{"formula": "Ge-H bond cleavage in Ge(SiH3)2(OH)-H (SiGe cluster model) by aqueous HF", "case": "3 added explicit waters, c(etchant) = 1 mol/L, along the associative path", "xc": "PBE0-D3(BJ)/SMD//B3LYP-D4", "remark": "this method missed its lab check; the change with temperature is unreliable; ωB97M-V's barriers for Ge and SiGe are far above those from measured etch rates", "log10 of the Eyring rate per bond in s⁻¹ (80 °C, 1 mol/L of etchant)": -6.0}
{"formula": "aqueous-phase H3O⁺-promoted hydrolysis of the P–O linkage in PH(O)(OCH2CH3)-OCH2CH3", "case": "3 added explicit waters, c(etchant) = 1 mol/L, along the associative path", "xc": "r²SCAN-D4/SMD//B3LYP-D4", "remark": "this method missed its lab check; the change with temperature is unreliable; a lower path may exist; probably too high, as the hydronium must stay beside the bond", "log10 of the Eyring rate per bond in s⁻¹ (80 °C, 1 mol/L of etchant)": -6.6, "log10 of the Eyring rate per bond in s⁻¹ (160 °C, 1 mol/L of etchant)": -4.6}
{"formula": "aqueous-phase Si–N bond cleavage by H2O in the silicon nitride model cluster Si(NHSiH3)3-NH2", "case": "extra explicit H2O: 3, medium: pure water, mechanism: associative", "xc": "LC-ωPBE-D3(BJ)/SMD//B3LYP-D4", "remark": "this method missed its lab check; the change with temperature is unreliable; ωB97M-V's Si-N barriers are far below those from measured etch rates", "log10 of the Eyring rate per bond in s⁻¹ (80 °C, in pure water)": -1.3, "log10 of the Eyring rate per bond in s⁻¹ (160 °C, in pure water)": -0.4}
{"formula": "aqueous hydrolysis of the Si-N bond of Si(OH)3-NHSiH3 (Si3N4 cluster model) assisted by F⁻", "case": "extra explicit H2O: 3, etchant: 1 mol/L, pathway: direct, no adduct", "xc": "PBE0-D3(BJ)/SMD//B3LYP-D4", "remark": "this method missed its lab check; the change with temperature is unreliable; ωB97M-V's Si-N barriers are far below those from measured etch rates", "log10 of the Eyring rate per bond in s⁻¹ (80 °C, 1 mol/L of etchant)": 0.1}
{"formula": "the aqueous cleavage of the Si-O bond of Si(OSiH3)2F-OSiH3 (a cluster model of SiO2) by water (helped by H3PO4)", "case": "3 further explicit waters, etchant at 1 mol/L, associative path", "xc": "ωB97M-V/C-PCM//B3LYP-D4", "remark": "this method missed its lab check; the change with temperature is unreliable", "log10 of the Eyring rate per bond in s⁻¹ (80 °C, 1 mol/L of etchant)": -0.5, "log10 of the Eyring rate per bond in s⁻¹ (160 °C, 1 mol/L of etchant)": -0.1}
{"formula": "the aqueous cleavage of the P-O bond of PO(OH)2-OSi(OH)3 (a cluster model of phosphosilicate glass) by acid hydrolysis with H3O⁺", "case": "3 further explicit waters, etchant at 1 mol/L, associative path", "xc": "ωB97M-V/C-PCM//B3LYP-D4", "remark": "this method missed its lab check; the change with temperature is unreliable; probably too high, as the hydronium must stay beside the bond", "log10 of the Eyring rate per bond in s⁻¹ (80 °C, 1 mol/L of etchant)": -6.8, "log10 of the Eyring rate per bond in s⁻¹ (160 °C, 1 mol/L of etchant)": -5.3}
{"formula": "aqueous oxidation of the Si-H bond of SiH(SiH3)2-H (a cluster model of silicon) by H2O2 with F⁻", "case": "stepwise oxidation by 1 molar preassociated etchant with 3 added explicit waters", "xc": "ωB97M-V/C-PCM//B3LYP-D4", "remark": "this method missed its lab check; the change with temperature is unreliable", "log10 of the Eyring rate per bond in s⁻¹ (80 °C, 1 mol/L of preassociated etchant)": -7.1}
{"formula": "H3O⁺-mediated hydrolysis of the Si–C bond of the SiC or SiCO model cluster Si(OH)3-CH2SiH3 in water", "case": "2 additional explicit water molecules, 1 M etchant, dissociative pathway", "xc": "DLPNO-CCSD(T)/CBS//B3LYP-D4 plus ωB97M-V/SMD solvation", "remark": "this method missed its lab check; the change with temperature is unreliable; probably too high, as the hydronium must stay beside the bond", "log10 of the Eyring rate per bond in s⁻¹ (80 °C, 1 mol/L of etchant)": -11.6, "log10 of the Eyring rate per bond in s⁻¹ (160 °C, 1 mol/L of etchant)": -8.7}
{"formula": "the aqueous cleavage of the Si-Si bond of SiH2-SiH2 in the ring SiH2(SiH2)5 (a cluster model of amorphous silicon) by OH⁻", "case": "3 further explicit waters, etchant at 1 mol/L, associative path", "xc": "r²SCAN-D4/SMD//B3LYP-D4", "remark": "this method missed its lab check; the change with temperature is unreliable", "log10 of the Eyring rate per bond in s⁻¹ (80 °C, 1 mol/L of etchant)": 3.5}
{"formula": "HCl-mediated Mo–O bond scission in the MoO3 model cluster MoO2(OH)-OMoO2OH in water", "case": "microsolvated by 3 additional H2O, c(preassociated etchant) = 1 mol/L, entering ligand first adds to the metal center", "xc": "r²SCAN-D4/SMD//B3LYP-D4", "remark": "this method missed its lab check; the change with temperature is unreliable; the metal has fewer neighbors than in many solids, so may react far more easily than its film; the metal may hold too few waters; ωB97M-V's barriers on metals are below measured ones; forms with a further bridge, which can be much lower, were left out", "log10 of the Eyring rate per bond in s⁻¹ (80 °C, 1 mol/L of preassociated etchant)": 0.7}
{"formula": "Si-H cleavage reaction between the F⁻ anion and silicon in aqueous media (cluster model: SiH(SiH3)2-H)", "case": "3 added explicit waters, c(etchant) = 1 mol/L, along the associative path", "xc": "PBE0-D3(BJ)/SMD//B3LYP-D4", "remark": "this method missed its lab check; the change with temperature is unreliable", "log10 of the Eyring rate per bond in s⁻¹ (80 °C, 1 mol/L of etchant)": -5.0}
{"formula": "the aqueous cleavage of the Si-N bond of Si(CH2SiH3)(OH)2-NHSiH3 (a cluster model of SiCN) by water (helped by H3PO4)", "case": "3 further explicit waters, etchant at 1 mol/L, associative path", "xc": "ωB97M-V/C-PCM//B3LYP-D4", "remark": "this method missed its lab check; the change with temperature is unreliable; ωB97M-V's Si-N barriers are far below those from measured etch rates", "log10 of the Eyring rate per bond in s⁻¹ (80 °C, 1 mol/L of etchant)": 4.4, "log10 of the Eyring rate per bond in s⁻¹ (160 °C, 1 mol/L of etchant)": 4.0}
{"formula": "aqueous cleavage of the Hf-N bond of Hf(NH2)3-NHHf(NH2)3 (a cluster model of a nitrogen-rich nitride of Hf) by F⁻", "case": "explicit solvation by 3 further H2O, 1 mol dm⁻³ etchant, mechanism in which the metal first coordinates the new ligand", "xc": "LC-ωPBE-D3(BJ)/SMD//B3LYP-D4", "remark": "this method missed its lab check; the change with temperature is unreliable; the metal has fewer neighbors than in many solids, so may react far more easily than its film; the metal may hold too few waters; ωB97M-V's barriers on metals are below measured ones; forms with a further bridge, which can be much lower, were left out", "log10 of the Eyring rate per bond in s⁻¹ (80 °C, 1 mol/L of etchant)": 7.8}
{"formula": "F⁻ attack on an Y(OH)F(H2O)-OY(OH)2(H2O) cluster representing Y2O3 with Y–O bond rupture in aqueous medium", "case": "explicit solvation by 3 further H2O, 1 mol dm⁻³ etchant, mechanism in which the metal first coordinates the new ligand", "xc": "ωB97M-V/C-PCM//B3LYP-D4", "remark": "this method missed its lab check; the change with temperature is unreliable; the metal has fewer neighbors than in many solids, so may react far more easily than its film; the metal may hold too few waters; ωB97M-V's barriers on metals are below measured ones; forms with a further bridge, which can be much lower, were left out", "log10 of the Eyring rate per bond in s⁻¹ (80 °C, 1 mol/L of etchant)": 3.3}
{"formula": "hydrolysis of the Ge–H bond in the germanium cluster model GeH(GeH3)2–H in aqueous solution", "case": "neat H₂O, direct path not via an adduct, 3 added explicit H₂O", "xc": "ωB97M-V/C-PCM//B3LYP-D4", "remark": "this method missed its lab check; the change with temperature is unreliable; ωB97M-V's barriers for Ge and SiGe are far above those from measured etch rates", "log10 of the Eyring rate per bond in s⁻¹ (80 °C, in pure water)": -18.1, "log10 of the Eyring rate per bond in s⁻¹ (160 °C, in pure water)": -14.0}
{"formula": "the aqueous cleavage of the Ge-H bond of GeH(GeH3)2-H (a cluster model of germanium) by acid hydrolysis with H3O⁺", "case": "3 further explicit waters, etchant at 1 mol/L, direct path with no adduct", "xc": "LC-ωPBE-D3(BJ)/SMD//B3LYP-D4", "remark": "this method missed its lab check; the change with temperature is unreliable; ωB97M-V's barriers for Ge and SiGe are far above those from measured etch rates", "log10 of the Eyring rate per bond in s⁻¹ (80 °C, 1 mol/L of etchant)": -10.1, "log10 of the Eyring rate per bond in s⁻¹ (160 °C, 1 mol/L of etchant)": -7.5}